Simulation summary

Within DFT (r2SCAN), NbW7 (P4/mmm) (at 4 GPa) is found to have a relative volume change of -1.292 %.
Within hybrid DFT (HSE06), Mg3Hg4Se2Te5 (R3m) (under 6 GPa) is found to have a relative volume change of -10.75 %.
Within DFT-PBEsol, Mn6CN2 (P-31m) (under 15 GPa) is found to have a relative volume change of -5.384 %.
Cd6S5Te (R3) (under 1.5 GPa) was studied in hybrid DFT (HSE06), where its relative volume change equals -2.562 %.
Within DFT (r2SCAN), Ga6AlAsSb6 (R3m) (under 1 GPa) is found to have a relative volume change of -1.714 %.
Within DFT (r2SCAN), Ga4N3P (R3m) (under 6 GPa) is found to have a relative volume change of -3.668 %.
Within HSE06+D3, carbon dioxide (P4_2/mnm) (under 1.5 GPa) (remark: doubtful: two programs disagree under rVV10) is found to have a relative volume change of -12.35 %.
In3Ga4P3Sb4 (R3m) (at 8 GPa) was studied in DFT (r2SCAN), where its relative volume change equals -10.55 %.